Simulation summary

amorphous multicomponent oxide with In, Ga and Zn cations in a mole ratio of 3:1:1, O atom (bonded to 4 In; 3.72 Å from the defect) at interstitial H (charge +1; as a hydroxyl; nearest metals Ga at 2.6 Å, In at 2.6 Å, In at 2.6 Å, In at 3.0 Å and Zn at 3.2 Å)
functional: DFT-r2SCAN
remark: such values missed their lab check; a learned potential made the glass
oxygen-17 quadrupolar coupling C_Q: 2.07 MHz
η (EFG): 0.36

(0001) facet of Ti<sub>5</sub>Si<sub>3</sub>, Si/Ti-terminated, with adsorbed CH<sub>3</sub>C, surface cell area 1.44 nm²
functional: r2SCAN+rVV10//rev-vdW-DF2
remark: not checked against measurements; at best metastable in rev-vdW-DF2; a forced packing, past saturation; run without spin, with rev-vdW-DF2's change with spin added; the program warned about an electronic state
E<sub>f</sub> per adsorbate at 9.7 nm⁻² (average, referenced to CH<sub>4</sub>(g) and H<sub>2</sub>(g)): 2.19 eV

zirconium nickel antimonide Zr<sub>5</sub>NiSb<sub>3</sub> in P6<sub>3</sub>/mcm, hexagonal, r2SCAN-relaxed structure
functional: r2SCAN with spin–orbit coupling + Boltzmann transport with a constant mean free path
remark: not checked against measurements
orbital contribution to the transverse MR ratio (3-axis avg., B·λ = 100 T·nm): 3.3 %
orbital contribution to the transverse MR ratio (3-axis avg., B·λ = 1000 T·nm): 88 %
longitudinal orbital magnetoresistance Δρ/ρ at Bℓ = 100 T nm, averaged over three axes: 1.5 %
longitudinal orbital magnetoresistance Δρ/ρ at Bℓ = 1000 T nm, averaged over three axes: 22 %

diamond cubic Si in Fd-3m, cubic, silicon self-interstitial next to substitutional indium, charge 0, spin 1/2, about Cs symmetry, nucleus: Si with 4 Si at 2.35 to 2.37 Å, 2.8 Å from the atom with the most spin
functional: DD-PBE0 on HSE06 geometries
remark: probably depends on the cell's size; the isotropic part lacks core polarization
²⁹Si Fermi contact term: -84.0 MHz
anisotropic ²⁹Si hyperfine constant b (A∥ = a + 2b): 0.11 MHz

cobalt silicide CoSi in P2<sub>1</sub>3, cubic, free-standing 0.66 nm thick (100) film, 12 atomic layers, Co/Si termination on both surfaces, each cut 0.87 Å above the next Co/Si layer, ordered H adlayer on the top surface at 5.2 atoms/nm², T = 300 K, transport along the higher-conductance in-plane <100> direction
functional: DFT-r2SCAN
remark: not checked against measurements; magnetic here, unlike the bulk, perhaps spuriously; for the clean film: functionals differ widely on its moments
ballistic conductance normalized to the clean-film value in the same crystallographic direction: 0.682

a-In-Ga-O (cation ratio In:Ga = 1:2), Ga atom (bonded to 5 O; 3.46 Å from the defect) at an O vacancy holding one H (charge +1; as H on metal; the missing O was bonded to 1 In and 3 Ga; nearest metals Ga at 2.1 Å, Ga at 2.1 Å, In at 2.2 Å, Ga at 2.4 Å and Ga at 3.2 Å)
functional: HSE06 on r2SCAN geometries
remark: such values missed their lab check; a learned potential made the glass
⁷¹Ga QCC (C_Q): -20.7 MHz

the gas-phase dissociation Ga(SiCl3)Cl2⁺ → GaCl2 + SiCl3⁺
functional: ωB97M-V//ωB97X-D3(BJ)
remark: not checked against measurements
dissociation energy D_0: 0.84 eV

amorphous InGaZnO4, O atom (bonded to 2 In and 1 Ga; 3.06 Å from the defect) at an O vacancy (charge 0; the missing O was bonded to 1 In and 2 Ga; nearest metals Ga at 1.6 Å, Ga at 1.8 Å, In at 2.3 Å, Zn at 2.9 Å and Zn at 3.0 Å)
functional: LAK on r2SCAN geometries
remark: such values missed their lab check; a learned potential made the glass
oxygen-17 quadrupolar coupling C_Q: 3.99 MHz

Si2=N• dangling bond near the Si<sub>3</sub>N<sub>4</sub>/Si(001) interface, 1.6 Å into the amorphous Si3N4 from interface 1, total charge 0, reaction: N• + H2 → N-H + H
functional: HISS + transition-state theory with a kT/h prefactor
remark: one path at one site in one model; the dangling bond's spin starts on another atom; the bonds that change differ from those named; not checked against measurements
log₁₀ of the forward reaction rate (s⁻¹) including zero-point energy at 125 °C: -3.5
log₁₀ of the forward reaction rate (s⁻¹) including zero-point energy at 400 °C: 3.4
log10 of the reverse-reaction rate per second with zero-point vibrational energy correction, 125 °C: 0.2
log10 of the reverse-reaction rate per second with zero-point vibrational energy correction, 400 °C: 5.7

gas-phase dissociative ionization e⁻ + YMe → Y⁺ + CH3 + 2 e⁻
functional: PBE0-D3(BJ)//ωB97X-D3(BJ)
remark: not checked against measurements; a ground state's spin is unsure
E<sub>th</sub> (thermochemical, 0 K): 9.01 eV

α-PdCl2(110), reaction Pd(CO)* + 2 Cl* → Pd vacancy + PdCl2(CO)(g) at a top Pd atom (originally bonded to 4 Cl), 1.55 nm² cell
functional: rev-vdW-DF2//r2SCAN+rVV10
remark: not checked against measurements
E<sub>des</sub>(etch product): 3.10 eV

dissociation of adsorbed Al(N(CH<sub>3</sub>)<sub>2</sub>)3I into adsorbed Al(N(CH<sub>3</sub>)<sub>2</sub>)3 and I on Al-terminated Al<sub>3</sub>Ti(110)
functional: RPBE//rev-vdW-DF2
remark: this method puts whole depositions too far uphill
energy of reaction with all species adsorbed separately: -0.67 eV